Calculated properties

Formula; Space group; System; Method; Remark; Result
amorphous InGaZnO_x (In/Ga/Zn molar ratio 3/1/1); -; "Ga atom (bonded to 4 O; 3.97 Å from the defect) at an O vacancy (charge +2; the missing O was bonded to 2 In, 1 Ga and 1 Zn; nearest metals Zn at 2.1 Å, In at 2.5 Å, In at 2.5 Å, Ga at 2.7 Å and In at 3.5 Å)"; DFT (r2SCAN); "not checked against measurements; a learned potential made the glass; includes a lasting rearrangement of the glass; without the cell's charged background, about 0.2 eV higher per unit of positive charge; with the core hole its sign may differ"; "initial-state Ga 1s binding-energy shift (relative to its element's mean in the defect-free film) -0.04 eV; initial-state Ga 1s binding-energy shift (relative to the same atom without the defect) 0.03 eV"
reaction Rh(Me-amd)(CO)* → Rh(CO)* + Me-amd* on Si-terminated MnP-type RhSi(011) (axes b < a < c); -; Me-amd: N,N'-dimethylacetamidinate; optB88-vdW//rev-vdW-DF2; the same calculation in rev-vdW-DF2 missed its lab check; activation barrier from the adsorbed reactant 0.42 eV
gaseous RuCl2(CO)4; -; name: tetracarbonyldichlororuthenium; ωB97X-D3(BJ); -; "Hirshfeld charge on the Ru atom 0.32 e; Hirshfeld charge on each Cl atom -0.30 e; least positive Hirshfeld charge on one carbonyl ligand 0.04 e; most positive Hirshfeld charge on one carbonyl ligand 0.10 e"
amorphous In-Ga oxide (In:Ga = 1:5); -; "O atom (bonded to 3 Ga; 3.79 Å from the defect) at interstitial H (charge +1; as a hydroxyl; nearest metals Ga at 2.4 Å, Ga at 2.5 Å, In at 2.5 Å, Ga at 2.8 Å and Ga at 2.9 Å)"; HSE06 on r²SCAN geometries; "such values missed their lab check; a learned potential made the glass"; quadrupole coupling C_Q of ¹⁷O 6.33 MHz
amorphous Ga2O3; -; "O atom (bonded to 3 Ga; 3.62 Å from the defect) (the lower in coupling of 2 such) at an O vacancy holding one H (charge -1; as H on metal; the missing O was bonded to 3 Ga; nearest metals Ga at 1.7 Å, Ga at 1.8 Å, Ga at 2.5 Å, Ga at 3.0 Å and Ga at 3.7 Å)"; LAK on r²SCAN geometries; "such values missed their lab check; a learned potential made the glass; metals trap two of the electrons, and in HSE06 such forms are almost never as stable as charge +1"; quadrupole coupling C_Q of ¹⁷O -6.00 MHz
Y in place of Al at the 180° domain wall on (11-20) in wurtzite AlN; -; the armchair inversion boundary, charge 0, one defect per 107 Å² of wall, wall moving held flat; PBEsol on r²SCAN+rVV10 geometries; not checked against measurements; "barrier for the wall to step through the defect (easier direction) 1.677 eV; barrier for the wall to step through the defect (harder direction) 1.677 eV; highest overall climb for the wall to pass the defect (easier direction) 1.965 eV; highest overall climb for the wall to pass the defect (harder direction) 1.966 eV; barrier for the same area of wall without the defect 1.873 eV"
Mo(110), with half a layer of O in threefold hollows (2×1); -; "Cl atom (in AlCl2; bonded to Al; Cl-Al 2.08 Å) of reacted AlCl3 (split into AlCl2 (on O) and Cl (on Mo)), coverage 0.89 per nm²"; r²SCAN ΔSCF on r²SCAN+rVV10 geometries; "its lab check passed, but had no case like this; other products may be lower"; core-level Cl 2p3/2 binding energy (from the Fermi level, calibrated to one measured line) 199.16 eV
Al-Re compound Al6Re; Cmcm; aluminum vacancy (V_Al); DFT (r2SCAN); this method missed its lab check on diffusion in compounds; "migration barrier (along a) 0.82 eV; activation energy of diffusion, formation plus migration (along a, stoichiometric crystal at 300 °C) 2.06 eV; migration barrier (along b) 0.71 eV; activation energy of diffusion, formation plus migration (along b, stoichiometric crystal at 300 °C) 1.95 eV; migration barrier (along c) 0.50 eV; activation energy of diffusion, formation plus migration (along c, stoichiometric crystal at 300 °C) 1.75 eV"